According to hybrid DFT (HSE06), In4LiMgSr6 [C2/m, #12] (under uniaxial strain of -1.5% in the [100] direction) has an average DOS within approximately ±0.4 eV of the Fermi level of 0.607 states/eV per atom. According to r2SCAN+D3(BJ), Pt5S3Se6Te [P3m1] (+2.25% biaxial strain in the (0001) plane) has an average DOS within approximately ±0.4 eV of the Fermi level of 0.251 states/eV per atom, an E_strain of 11.36 meV/atom and an average in-plane normal stress (+ tensile, − compressive) of 3.907 GPa. According to hybrid DFT (HSE06), ordered BaMg2Zn0.5Cd0.5Cu [P4mm, #99] (remark: doubtful) has an average DOS within approximately ±0.4 eV of the Fermi level of 0.516 states/eV per atom. At the DFT (r2SCAN) level, CaZn7O12 [Im-3] (+2% biaxial strain in the (001) plane) shows an average DOS within approximately ±0.4 eV of the Fermi level of 0.750 states/eV per atom, an E_strain of 4.784 meV/atom and an average in-plane normal stress (+ tensile, − compressive) of 3.680 GPa. At the r2SCAN+rVV10 level, Nb6Pd7 [R-3m] shows an average DOS within approximately ±0.4 eV of the Fermi level of 1.018 states/eV per atom. According to DFT (PBEsol), BiSbSc2 [P3m1, #156] (P3m1-type order, 25% pairs of dissimilar atoms) has an average DOS within approximately ±0.4 eV of the Fermi level of 0.286 states/eV per atom. According to DFT (PBEsol), spinel CoFe2O4 [Fd-3m] (at 1.5 GPa) (remark: doubtful: two programs disagree under PBEsol) has an average DOS within approximately ±0.4 eV of the Fermi level of 0.798 states/eV per atom and a spin polarisation in the vicinity of the Fermi level of -92.91 %. According to r2SCAN+rVV10, Nb3O8Pt [Cm, #8] has an average DOS within approximately ±0.4 eV of the Fermi level of 0.352 states/eV per atom. According to vdW-DF-cx, ordered Zr0.5Ti3.5AuAg [I4mm, #107] (biaxial ε∥ = +0.75%, (001) plane) has an average DOS within approximately ±0.4 eV of the Fermi level of 0.775 states/eV per atom. According to MS1, Au2In3Ni6Pd [P3m1, #156] has an average DOS within approximately ±0.4 eV of the Fermi level of 0.796 states/eV per atom. According to OFR2, TiPdGe [Pnma] has an average DOS within approximately ±0.4 eV of the Fermi level of 0.457 states/eV per atom. At the hybrid DFT (HSE06) level, CPb5Si10 [P3m1, #156] shows an average DOS within approximately ±0.4 eV of the Fermi level of 0.158 states/eV per atom. According to rVV10, Mo2ReS8Sn [Amm2, #38] has an average DOS within approximately ±0.4 eV of the Fermi level of 0.310 states/eV per atom. According to DFT (LDA), Ge6SiSn5 [P3m1, #156] (biaxial ε∥ = -1%, (0001) plane) has an average DOS within approximately ±0.4 eV of the Fermi level of 0.079 states/eV per atom. At the DFT (LDA) level, Se10Sn3V2 [P-3m1, #164] (under 2 GPa pressure) shows an average DOS within approximately ±0.4 eV of the Fermi level of 0.443 states/eV per atom, a spin polarisation in the vicinity of the Fermi level of 64.59 % and a largest local spin magnetic moment μ_spin of 1.249 μ_B. At the DFT (PBEsol) level, AsMo2N [Pmm2, #25] shows an average DOS within approximately ±0.4 eV of the Fermi level of 0.604 states/eV per atom. At the DFT (LDA) level, Mo2Si10TaV2 [I4/mmm, #139] shows an average DOS within approximately ±0.4 eV of the Fermi level of 0.291 states/eV per atom. According to AM05, Al4Ir4Mn2NiPtZr4 [I-42m, #121] has an average DOS within approximately ±0.4 eV of the Fermi level of 0.522 states/eV per atom. According to DFT (PBEsol), ordered Ba0.5Ca0.5Cu4P2 [C2/m, #12] (biaxial ε∥ = +1.5%, (100) plane) has an average DOS within approximately ±0.4 eV of the Fermi level of 0.348 states/eV per atom, an E_strain of 3.182 meV/atom and an average in-plane normal stress (+ tensile, − compressive) of 2.269 GPa. According to DFT (LDA), Ni3Pd2Pt [R-3m, #166] has an average DOS within approximately ±0.4 eV of the Fermi level of 1.602 states/eV per atom, a spin polarisation in the vicinity of the Fermi level of -53.10 % and a largest local spin magnetic moment μ_spin of 0.777 μ_B. According to rSCAN, Zr2MnPt9 [P4/mmm] has an average DOS within approximately ±0.4 eV of the Fermi level of 0.513 states/eV per atom, a spin polarisation in the vicinity of the Fermi level of 9.88 % and a largest local spin magnetic moment μ_spin of 4.169 μ_B. According to hybrid DFT (HSE06), AsLa2Te [Cmme, #67] has an average DOS within approximately ±0.4 eV of the Fermi level of 0.350 states/eV per atom. At the vdW-DF-cx level, AgCo2S4 [Fd-3m, #227] (under 7.5 GPa pressure) shows an average DOS within approximately ±0.4 eV of the Fermi level of 0.491 states/eV per atom. At the DFT (PBEsol) level, ordered Sc3As2Te0.5S0.5 [C2/m, #12] (uniaxial ε_[001] = +2%, ε⊥ = 0) shows an average DOS within approximately ±0.4 eV of the Fermi level of 0.352 states/eV per atom, an E_strain of 4.106 meV/atom and an applied uniaxial stress (σ > 0 for tension) of 3.185 GPa. At the BEEF-vdW level, Ba2NbO6Ru [P4/mmm, #123] (P4/mmm-type order, 33% pairs of dissimilar atoms) shows an average DOS within approximately ±0.4 eV of the Fermi level of 0.297 states/eV per atom, a spin polarisation in the vicinity of the Fermi level of -27.65 % and a largest local spin magnetic moment μ_spin of 0.813 μ_B. According to DFT (PBEsol), AsLi3SSe3 [Cc, #9] has an average DOS within approximately ±0.4 eV of the Fermi level of 0.283 states/eV per atom and a ΔE relative to the Cm ordered structure (50% unlike pairs) of 53.12 meV/atom. At the DFT (PBEsol) level, Ca2Ag8BiSb [P-4m2] (+4.5% shear strain between [100] and [001]) shows an average DOS within approximately ±0.4 eV of the Fermi level of 0.334 states/eV per atom, an E_strain of 4.508 meV/atom and a shear component of the stress tensor of 1.533 GPa. According to mTASK, CGe5Si4SnZr [R3, #146] has an average DOS within approximately ±0.4 eV of the Fermi level of 0.380 states/eV per atom. According to DFT (r2SCAN), ZrPd6Ga [Amm2] has an average DOS within approximately ±0.4 eV of the Fermi level of 0.401 states/eV per atom. At the vdW-DF-cx level, Ge3HgPb2Te6 [C2/m, #12] shows an average DOS within approximately ±0.4 eV of the Fermi level of 0.292 states/eV per atom. At the HISS level, PbPt10Sn [Pmmm, #47] shows an average DOS within approximately ±0.4 eV of the Fermi level of 0.504 states/eV per atom. At the DFT (r2SCAN) level, Ti4BC [Imma] shows an average DOS within approximately ±0.4 eV of the Fermi level of 0.634 states/eV per atom.